DFT results

Q: What does r2SCAN meta-GGA give for a (11-20)-oriented film of AuCuPdSn2 (about 9 Å thick (on the ordered crystal's own axes), with In for the outermost Sn)?
A: The D(E) averaged from about 0.2 eV below to about 0.2 eV above E_F is 0.389 states/eV per atom.

Q: What does r2SCAN meta-GGA give for hexagonal Cl2INa (10-10) [P63/mmc] (15.2 Å film)?
A: The CBM depth below vacuum is 4.73 eV.

Q: What does DFT (PBEsol) give for cubic AgPd2Sn [Fm-3m]?
A: The ν_H is 0.426.

Task: estimate the PET-OMAD-S (machine-learned potential) result for MgIrLiZn [F222] (remark: doubtful: the cell and its end members may not have kept one structure).
Answer: mixing enthalpy with respect to I4/mmm MgIrZn2 and I4/mmm MgIrLi2 -42.30 meV atom⁻¹

Task: estimate the r2SCAN0 result for LiBiZr2O6 [R3].
Answer: computed maximum gap around the Fermi energy 5.286 eV and computed HOMO-LUMO gap 5.286 eV

Task: estimate the DFT (PBEsol) result for Fr2NbBr6 [Fm-3m].
Answer: lowest zone-centre optic mode frequency (negative when imaginary) 35.91 cm⁻¹

Task: estimate the DFT (PBEsol) result for a (10-11)-oriented film of PtRh (about 9 Å thick ({533} on the underlying cubic axes), with Ag for the outermost Pt).
Answer: workfunction 4.90 eV

Task: estimate the r2SCAN meta-GGA result for a (001)-oriented film of InPd (about 10 Å thick, with Al for the outermost In).
Answer: computed energy band gap 0.00 eV

Task: estimate the DFT (PBEsol) result for a (10-10)-oriented film of La3Ni2RhSn3 (about 13 Å thick (on the ordered crystal's own axes)).
Answer: D(E) averaged from about 0.2 eV below to about 0.2 eV above E_F 0.580 states/eV per atom

Task: estimate the vdW-DF-cx result for monoclinic Hg2S4SeZn3 [Cm].
Answer: computed energy band gap 0.75 eV

Task: estimate the PBEsol+DMFT result for manganese-site indium in Heusler Fe2MnSi (1 in 8).
Answer: largest long-lived d-shell local moment in the paramagnetic state 2.808 μ_B and maximum equal-time d-shell moment 3.119 μ_B

Q: What does r2SCAN meta-GGA give for orthorhombic CoNi2Si5V (100) [Imm2] (7.6 Å film)?
A: The computed energy band gap is 0.00 eV.